Computed values

Q: What does r²SCAN on HSE06 geometries give for Pt incorporated on the Ga sublattice (Pt_Ga) in gallium nitride (charge 0, spin 3/2, about C3v symmetry, nucleus: Ga with 4 N at 1.95 to 1.96 Å, 5.17 Å from the atom with the most spin) (remark: the isotropic part lacks core polarization; in a test radical the isotropic part was over 25% off the all-electron value)?
A: The isotropic hyperfine parameter a(⁶⁹Ga) is -2.01 MHz and the b(⁶⁹Ga) (axial hf term, A∥ = a + 2b) is 0.15 MHz.

Q: What does ωB97X-D3(BJ) give for gaseous Mo(CO)(NH3)⁺ (sextet, cation of: ammine(carbonyl)molybdenum)?
A: The zero-point vibrational energy is 1.252 eV, the lowest harmonic vibrational wavenumber is 69 cm^-1 and the highest harmonic vibrational frequency is 3558 cm^-1.

Q: What does DD-PBE0 give for O-vacancy defect in an a-In-Zn-O film composition of In:Zn = 2:1 (atomic) (EF = E_CBM, μ = ½E(O2)) (remark: a learned potential made the glass; not checked against measurements)?
A: The root-mean-square deviation of the formation energy from its site average, charge +2 is 0.48 eV.

Task: estimate the r²SCAN+rVV10 result for the etch step (*Si)(*SiH)2SiF + HF(g) → (*SiH)2SiF2 + *SiH (HF breaking the Si-Si back bond) on (110)-oriented silicon in which every top surface atom carries one H atom (1.25 nm² surface cell).
Answer: change in outward dipole moment per cell from the initial surface to the transition state -0.09 e Å, Hirshfeld (stockholder) charge of the reacting fluorine atom in the activated complex -0.06 e, Hirshfeld (stockholder) charge of the reacting hydrogen atom in the activated complex 0.10 e and change in surface-normal dipole per cell with products adsorbed vs. the pre-reaction surface (outward positive) -0.15 e Å

Q: What does rev-vdW-DF2 give for CH2CHCHC/CoSi2(111) (Si-terminated) (remark: this method missed its lab check)?
A: The formation energy relative to CH4(g) and H2(g) is 4.83 eV.

Q: What does detailed balance with unit sticking on optB88-vdW//rev-vdW-DF2 give for the cyclo-CH(CH2CH3)CH2CH2CH2CH2CH2 adsorption structure on Ru(10-11) (remark: the same calculation in rev-vdW-DF2 missed its lab check on binding energies)?
A: The lg(k_des/s⁻¹) at T = 200 °C is 4.7, the lg(k_des/s⁻¹) at T = 300 °C is 6.8 and the lg(k_des/s⁻¹) at T = 400 °C is 8.2.

Q: What does DFT-r2SCAN give for a Ga atom (bonded to 4 O at 1.80 to 1.88 Å) in amorphous InGaZnO4 of low density (5.53 g/cm³) (defect-free, quenched sample 2) (remark: such values missed their lab check; a learned potential made the glass)?
A: The C_Q(⁷¹Ga) is -20.2 MHz and the electric field gradient asymmetry parameter is 0.85.

Task: estimate the PBE0-D3(BJ)/SMD//B3LYP-D4 result for the aqueous cleavage of the Si-Br bond of Si(SiH3)3-Br (a cluster model of silicon after a halogen's etch) by HF (2 further explicit waters, etchant at 1 mol/L, associative path) (remark: this method missed its lab check; the change with temperature is unreliable).
Answer: log10(k_Eyring/s⁻¹) per bond at 80 °C with 1 mol/L etchant 3.2